{"formula": "Sc₄SbS₃", "sg": "No. 194", "case": "neutral scandium on the antimony site (Sc_Sb), supercell of 48 atoms", "xc": "SCAN+rVV10", "N(E) within ~0.4 eV of EF [states/eV per atom]": 0.511}
{"formula": "Ba₄MgAg₂", "sg": "No. 194", "case": "neutral barium vacancy defect (Vac_Ba) (6-fold site), supercell of 42 atoms", "xc": "SOGGA", "N(E) within ~0.4 eV of EF [states/eV per atom]": 1.028}
{"formula": "Ca2Pd4InSn", "sg": "P-3m1", "xc": "TM", "N(E) within ~0.4 eV of EF [states/eV per atom]": 0.477}
{"formula": "Ca₄Ag₂ZnGa", "sg": "No. 166", "case": "lithium replacing silver (Li_Ag), substituted fraction x = 1/8", "xc": "DFT (PBEsol)", "N(E) within ~0.4 eV of EF [states/eV per atom]": 0.649}
{"formula": "Ba₃InSb₂O₉", "sg": "No. 164", "xc": "HSE06 hybrid DFT", "N(E) within ~0.4 eV of EF [states/eV per atom]": 0.049}
{"formula": "D019 MoCo₃", "sg": "No. 194", "xc": "BEEF-vdW", "N(E) within ~0.4 eV of EF [states/eV per atom]": 0.889, "near-EF spin polarization [%]": -3.39, "largest local spin magnetic moment μ_spin [μB]": 0.392}
{"formula": "Sn₄BiTe₅", "sg": "No. 166", "case": "neutral bismuth on the tellurium site (Bi_Te) (site 3 of 3), supercell of 30 atoms", "xc": "DFT (PBEsol)", "remark": "doubtful: it relaxed to a cell whose proportions differ from the given one's by over 8%", "N(E) within ~0.4 eV of EF [states/eV per atom]": 0.383}
{"formula": "LaIr₂GeP", "sg": "No. 129", "case": "neutral phosphorus vacancy defect (Vac_P), supercell of 30 atoms", "xc": "DFT (PBEsol)", "N(E) within ~0.4 eV of EF [states/eV per atom]": 0.521}